[r²SCAN+rVV10] rhombohedral MgAl2Se4(0001) grown on orthorhombic Ca3AsN(110): work of separation = 0.29 J/m², shortest distance across = 3.16 Å, interface dipole = 0.70 eV
[r²SCAN+rVV10] CuZn(110) in contact with molybdenum disilicide-structured MoSi2(101): work of separation = 2.98 J/m², work of adhesion (at most twice the metal's surface energy) = 2.98 J/m², contact angle = 32 degrees, spacing = 1.82 Å
[r²SCAN+rVV10] tetragonal BaHCl(101) grown on rhombohedral RbTbS2(10-14): work of separation = 0.64 J/m², shortest distance across = 2.30 Å, interface dipole = 0.83 eV
[r²SCAN+rVV10] rhombohedral Ga2O3(0001) grown on cubic Mg2Si(111): work of separation = 1.76 J/m², shortest distance across = 1.98 Å, interface dipole = 0.70 eV
[r²SCAN+rVV10] hexagonal Zr2InN(0001) grown on orthorhombic CoAsS(010) (remark: this method failed a lab check: work of separation): work of separation = 3.41 J/m²
[r²SCAN+rVV10] I-42d AgAlS2(101) on I-42m Cu2CdGeSe4(001): work of separation = 0.50 J/m², shortest distance across = 2.23 Å, interface dipole = 0.42 eV
[r²SCAN+rVV10] I4/mmm Pt2Si(100) on Fm-3m RbI(100) (remark: this method failed a lab check: work of separation): work of separation = 0.45 J/m²
[r²SCAN+rVV10] monoclinic Cu2GeSe3(010) grown on tetragonal MgAs4(100): work of separation = 0.69 J/m², shortest distance across = 2.32 Å, interface dipole = 0.33 eV